Computed values

ZnCd3S3Te in P3m1 | Stillinger-Weber (force field) | elastic constant C44: 28.70 GPa | Poisson's ratio (Hill average): 0.295 | longitudinal speed of sound in a polycrystal: 4.714 km/s | transverse speed of sound in a polycrystal: 2.542 km/s | elastic Debye temperature: 287.6 K
SrCo2Sb2 in I4/mmm | PET-OMat-S (machine-learned potential) | elastic constant C44: 34.46 GPa | Poisson's ratio (Hill average): 0.278 | longitudinal speed of sound in a polycrystal: 3.956 km/s | transverse speed of sound in a polycrystal: 2.194 km/s | elastic Debye temperature: 261.9 K
Fe3CoNi3 in R3m | MEAM (force field) | elastic constant C44: 55.12 GPa | Poisson's ratio (Hill average): 0.337 | longitudinal speed of sound in a polycrystal: 5.803 km/s | transverse speed of sound in a polycrystal: 2.875 km/s | elastic Debye temperature: 427.2 K
BaTiNiAs2 in I-4m2 | PET-OMat-S (machine-learned potential) | elastic constant C44: 33.10 GPa | Poisson's ratio (Hill average): 0.288 | longitudinal speed of sound in a polycrystal: 4.116 km/s | transverse speed of sound in a polycrystal: 2.245 km/s | elastic Debye temperature: 265.7 K
HgZn5Se4Te2 in P31m | Stillinger-Weber (force field) | elastic constant C44: 26.70 GPa | highest zone-centre vibration of the computed cell: 315.9 cm⁻¹ | energy of mixing from Hg3Se2Te and Zn3Se2Te in the P31m structure: 0.988 meV/atom | Poisson's ratio (Hill average): 0.313 | longitudinal speed of sound in a polycrystal: 4.280 km/s | transverse speed of sound in a polycrystal: 2.235 km/s
CuPt8 in I4/mmm | SevenNet-l3i5 (machine-learned potential) | elastic constant C44: 82.99 GPa | highest zone-centre vibration of the computed cell: 160.7 cm⁻¹ | Poisson's ratio (Hill average): 0.375 | longitudinal speed of sound in a polycrystal: 3.882 km/s | transverse speed of sound in a polycrystal: 1.737 km/s | elastic Debye temperature: 234.7 K
ZrNbO4 in I41md | SevenNet-0 (machine-learned potential) | elastic constant C44: 57.08 GPa | Poisson's ratio (Hill average): 0.364 | longitudinal speed of sound in a polycrystal: 7.213 km/s | transverse speed of sound in a polycrystal: 3.337 km/s | elastic Debye temperature: 477.8 K
AgY2Mg in P4/mmm | PET-OMat-S (machine-learned potential) | elastic constant C44: 32.39 GPa | Poisson's ratio (Hill average): 0.286 | longitudinal speed of sound in a polycrystal: 4.046 km/s | transverse speed of sound in a polycrystal: 2.214 km/s | elastic Debye temperature: 249.4 K
CuNi3Fe2 in P4/mmm | PET-OMat-S (machine-learned potential) | elastic constant C44: 113.7 GPa | Poisson's ratio (Hill average): 0.303 | longitudinal speed of sound in a polycrystal: 5.571 km/s | transverse speed of sound in a polycrystal: 2.963 km/s | elastic Debye temperature: 440.5 K
Cu3Pd3Pt in R-3 | SevenNet-l3i5 (machine-learned potential) | elastic constant C44: 49.17 GPa | Poisson's ratio (Hill average): 0.369 | longitudinal speed of sound in a polycrystal: 4.604 km/s | transverse speed of sound in a polycrystal: 2.097 km/s | elastic Debye temperature: 292.8 K
K3H2Cl in P-3m1 | HSE06 | elastic constant C44: 11.19 GPa | Poisson's ratio (Hill average): 0.226 | longitudinal speed of sound in a polycrystal: 4.088 km/s | transverse speed of sound in a polycrystal: 2.431 km/s | elastic Debye temperature: 270.1 K
RbScTl2Cl6 in R3 | MACE-MPA-0 (machine-learned potential) | elastic constant C44: 5.70 GPa | Poisson's ratio (Hill average): 0.356